First-principles data

a single P adatom on Au(111) | r²SCAN+rVV10 (remark: this method missed its lab check on barriers) | hopping diffusion barrier in the easiest direction: 0.402 eV